DFT results

HSE06 on r²SCAN geometries predicts that a Ga atom (with a share of the trapped electrons; neighbours O at 1.86, 1.92 and 1.96 Å; nearest metal Ga at 2.49 Å; 1.59 Å from the defect) at an O vacancy (charge 0; the missing O was bonded to 3 Ga; nearest metals Ga at 1.6 Å, Ga at 1.6 Å, Ga at 1.9 Å, Ga at 3.4 Å and Ga at 3.5 Å) in a-Ga2O3 (remark: such values missed their lab check; a learned potential made the glass) has a quadrupole coupling C_Q of ⁷¹Ga of -20.8 MHz and a field-gradient asymmetry η of 0.61. HSE06 on r²SCAN geometries predicts that a Ga atom (bonded to 4 O; 2.86 Å from the defect) at an O vacancy holding two H (charge +2; as one H on metal and a hydroxyl; the missing O was bonded to 3 In; nearest metals In at 2.0 Å, In at 2.1 Å, In at 2.3 Å, Zn at 3.1 Å and In at 3.2 Å) in amorphous InGaZnO4 (remark: such values missed their lab check; a learned potential made the glass) has a quadrupole coupling C_Q of ⁷¹Ga of -19.4 MHz. r²SCAN gives a Ga atom (bonded to 5 O; 3.84 Å from the defect) at an O vacancy holding two H (charge +2; as one H on metal and a hydroxyl; the missing O was bonded to 2 Ga and 2 Zn; nearest metals Ga at 1.8 Å, Zn at 2.2 Å, Ga at 2.3 Å, Zn at 2.5 Å and Ga at 3.2 Å) in a-GaZnO (Ga:Zn = 5:1) (remark: such values missed their lab check; a learned potential made the glass) a quadrupole coupling C_Q of ⁷¹Ga of -24.4 MHz and a field-gradient asymmetry η of 0.89. LAK on r²SCAN geometries predicts that a Ga atom (bonded to 5 O; 2.99 Å from the defect) at interstitial H (charge -1; as H on metal; nearest metals Ga at 1.6 Å, In at 2.2 Å, Ga at 3.0 Å, Zn at 3.0 Å and Ga at 3.3 Å) in In-Ga-Zn oxide (amorphous, 2:3:1 metal atomic ratio) (remark: such values missed their lab check; a learned potential made the glass; usually not the lowest form at this charge; includes a lasting rearrangement of the glass) has a quadrupole coupling C_Q of ⁷¹Ga of 11.6 MHz. HSE06 on r²SCAN geometries gives a Ga atom (bonded to 5 O at 1.83 to 2.03 Å) in amorphous In-Ga oxide (In:Ga = 2:1) (defect-free, quenched sample 1) (remark: such values missed their lab check; a learned potential made the glass) a quadrupole coupling C_Q of ⁷¹Ga of 6.7 MHz. r²SCAN predicts that a Ga atom (bonded to 4 O at 1.81 to 1.92 Å) (the higher in coupling of 2 such) in In-Ga-Zn oxide (amorphous, 2:1:1 metal atomic ratio) (defect-free, quenched sample 5) (remark: such values missed their lab check; a learned potential made the glass) has a quadrupole coupling C_Q of ⁷¹Ga of 14.8 MHz and a field-gradient asymmetry η of 0.77. HSE06 on r²SCAN geometries gives a Ga atom (bonded to 4 O; 3.45 Å from the defect) at interstitial H (charge -1; as H on metal; nearest metals In at 1.8 Å, In at 2.0 Å, Ga at 3.3 Å, Ga at 3.4 Å and Ga at 3.5 Å) in a-InGaO (In:Ga = 3:1) (remark: such values missed their lab check; a learned potential made the glass; usually not the lowest form at this charge; includes a lasting rearrangement of the glass) a quadrupole coupling C_Q of ⁷¹Ga of -19.6 MHz. HSE06 on r²SCAN geometries gives a Ga atom (bonded to 4 O at 1.84 to 1.86 Å) in amorphous In-Ga-Zn oxide (In:Ga:Zn = 1:3:2) (defect-free, quenched sample 5) (remark: such values missed their lab check; a learned potential made the glass) a quadrupole coupling C_Q of ⁷¹Ga of -11.0 MHz.